Calculated properties

When gaseous CHCl (name: chloromethylene) is calculated with ωB97M-V without VV10//ωB97X-D3(BJ) (remark: a ground state's spin is unsure), the total dipole moment is 1.58 D and the electronic contribution to the mean static polarizability is 4.34 Å^3.
When gaseous Cu(C2H5)(acac) (acac: acetylacetonate) is calculated with ωB97X-D3(BJ), the permanent dipole moment is 2.12 D.
When gaseous Cu(nacnac)(NH3) (nacnac: N,N'-dimethyl-2,4-pentanediiminato) is calculated with PBE0-D3(BJ), the permanent dipole moment is 4.64 D, the highest occupied molecular orbital (HOMO) energy is -4.50 eV, the theoretical H-L gap is 3.69 eV, the zero-point correction is 606.5 kJ/mol, the S°(298 K) is 518 J/(mol K) and the harmonic frequency of the strongest IR band is 1541 1/cm.
We ran ωB97M-V without VV10//ωB97X-D3(BJ) on gaseous MoOBr4 (name: tetrabromooxomolybdenum) and found that its total dipole moment is 0.14 D.
When gaseous AlMe2(CH2Ph) (name: (benzyl)dimethylaluminium) is calculated with ωB97M-V without VV10//ωB97X-D3(BJ), the total dipole moment is 0.34 D.
When the Mo + Ag system (two neutral atoms in free space) (lowest-lying state found, taken as positive with the positive pole at Ag) is calculated with scalar-relativistic r2SCAN, the net electric dipole at a pair distance of 1.3 Å is -4.48 D, the net electric dipole at a pair distance of 1.4 Å is -4.11 D, the net electric dipole at a pair distance of 1.5 Å is -1.81 D, the net electric dipole at a pair distance of 1.6 Å is -1.67 D, the net electric dipole at a pair distance of 1.8 Å is -1.55 D and the net electric dipole at a pair distance of 2 Å is -1.38 D.
When the P + Tc system (two neutral atoms in free space) (lowest-lying state found, taken as positive with the positive pole at Tc) is calculated with scalar-relativistic r2SCAN, the net electric dipole at a pair distance of 0.5 Å is -2.26 D, the net electric dipole at a pair distance of 0.6 Å is 2.72 D, the net electric dipole at a pair distance of 0.7 Å is 2.95 D, the net electric dipole at a pair distance of 0.8 Å is 3.03 D, the net electric dipole at a pair distance of 0.9 Å is 1.68 D and the net electric dipole at a pair distance of 1 Å is 1.72 D.
We ran scalar-relativistic r2SCAN on the N + Cs system (two neutral atoms in free space) (lowest-lying state found, taken as positive with the positive pole at Cs) and found that its net electric dipole at a pair distance of 0.2 Å is 3.29 D, its net electric dipole at a pair distance of 0.25 Å is 2.88 D, its net electric dipole at a pair distance of 0.3 Å is 5.19 D, its net electric dipole at a pair distance of 0.35 Å is 4.26 D, its net electric dipole at a pair distance of 0.4 Å is 3.73 D and its net electric dipole at a pair distance of 0.45 Å is 3.59 D.
When gaseous Y(diglyme)(hfac)3 (from the crystal with space group Pna21, 4 formula units per primitive cell, hypothetical packing copied from the Tb analogue) is calculated with rev-vdW-DF2, the total dipole moment is 8.33 D and the average Y-O bond distance is 2.411 Å.
We ran ωB97X-D3(BJ) on gaseous RuO2(OHCH2O)(OH) and found that its permanent dipole moment is 3.12 D.
When an isolated pair of neutral Tc and I atoms (lowest electronic state found, positive if the I end is positive) is calculated with scalar-relativistic r2SCAN, the net electric dipole at a pair distance of 0.8 Å is 2.80 D, the net electric dipole at a pair distance of 0.9 Å is 2.59 D, the net electric dipole at a pair distance of 1 Å is 2.31 D, the net electric dipole at a pair distance of 1.1 Å is 1.47 D, the net electric dipole at a pair distance of 1.2 Å is 1.26 D and the net electric dipole at a pair distance of 1.3 Å is 1.23 D.
We ran PBE0-D3(BJ) on gaseous GaH2(NHMe) and found that its permanent dipole moment is 0.89 D, its highest occupied molecular orbital (HOMO) energy is -6.75 eV, its theoretical H-L gap is 5.92 eV, its zero-point correction is 177.9 kJ/mol, its S°(298 K) is 303 J/(mol K) and its harmonic frequency of the strongest IR band is 2012 1/cm.
When gaseous OsI2 (name: osmium diiodide) is calculated with ωB97M-V without VV10//ωB97X-D3(BJ), the total dipole moment is 0.00 D.
When gaseous Nb(CH3CH(CH3)O)F4 is calculated with ωB97X-D3(BJ), the permanent dipole moment is 4.71 D.
When the Pd + Lu system (two neutral atoms in free space) (lowest-lying state found, taken as positive with the positive pole at Lu) is calculated with scalar-relativistic r2SCAN, the net electric dipole at a pair distance of 1.4 Å is 1.11 D, the net electric dipole at a pair distance of 1.5 Å is 1.15 D, the net electric dipole at a pair distance of 1.6 Å is 1.31 D, the net electric dipole at a pair distance of 1.8 Å is 1.81 D, the net electric dipole at a pair distance of 2 Å is 2.25 D and the net electric dipole at a pair distance of 2.2 Å is 2.55 D.
We ran ωB97X-D3(BJ) on gaseous MoF4I and found that its permanent dipole moment is 1.17 D.
When gaseous Lu(OiPr)3 is calculated with PBE0-D3(BJ), the permanent dipole moment is 0.37 D, the highest occupied molecular orbital (HOMO) energy is -7.02 eV, the theoretical H-L gap is 5.51 eV, the zero-point correction is 766.5 kJ/mol, the S°(298 K) is 637 J/(mol K) and the harmonic frequency of the strongest IR band is 1213 1/cm.
When gaseous GeF3Cl is calculated with PBE0-D3(BJ), the permanent dipole moment is 1.30 D, the highest occupied molecular orbital (HOMO) energy is -10.68 eV, the theoretical H-L gap is 8.58 eV, the zero-point correction is 23.0 kJ/mol, the S°(298 K) is 326 J/(mol K) and the harmonic frequency of the strongest IR band is 776 1/cm.
We ran ωB97M-V without VV10//ωB97X-D3(BJ) on gaseous ZrCp2Me (name: bis(cyclopentadienyl)(methyl)zirconium) and found that its total dipole moment is 1.74 D.
When the Be + Ta system (two neutral atoms in free space) (lowest-lying state found, taken as positive with the positive pole at Ta) is calculated with scalar-relativistic r2SCAN, the net electric dipole at a pair distance of 1.6 Å is 1.69 D, the net electric dipole at a pair distance of 1.8 Å is 1.90 D, the net electric dipole at a pair distance of 2 Å is 2.13 D and the net electric dipole at a pair distance of 2.2 Å is 2.19 D.
We ran PBE0-D3(BJ) on gaseous Pt(iPr-amd)2 (iPr-amd: N,N'-diisopropylacetamidinato) and found that its permanent dipole moment is 0.74 D, its highest occupied molecular orbital (HOMO) energy is -4.71 eV, its theoretical H-L gap is 4.48 eV, its zero-point correction is 1287.6 kJ/mol, its S°(298 K) is 746 J/(mol K) and its harmonic frequency of the strongest IR band is 1577 1/cm.
We ran PBE0-D3(BJ) on gaseous Sc(SiH3)Cl2 and found that its permanent dipole moment is 0.67 D, its highest occupied molecular orbital (HOMO) energy is -7.23 eV, its theoretical H-L gap is 4.11 eV, its zero-point correction is 67.0 kJ/mol, its S°(298 K) is 384 J/(mol K) and its harmonic frequency of the strongest IR band is 836 1/cm.
We ran PBE0-D3(BJ) on gaseous [GaMeCl2]2 and found that its permanent dipole moment is 1.02 D, its highest occupied molecular orbital (HOMO) energy is -8.68 eV, its theoretical H-L gap is 7.71 eV, its zero-point correction is 206.4 kJ/mol, its S°(298 K) is 514 J/(mol K) and its harmonic frequency of the strongest IR band is 263 1/cm.
We ran scalar-relativistic r2SCAN on the Cd + Cs system (two neutral atoms in free space) (lowest-lying state found, taken as positive with the positive pole at Cs) and found that its net electric dipole at a pair distance of 2.4 Å is 7.64 D, its net electric dipole at a pair distance of 2.6 Å is 7.86 D, its net electric dipole at a pair distance of 2.8 Å is 8.15 D, its net electric dipole at a pair distance of 3 Å is -0.38 D, its net electric dipole at a pair distance of 3.25 Å is 0.36 D and its net electric dipole at a pair distance of 3.5 Å is 0.97 D.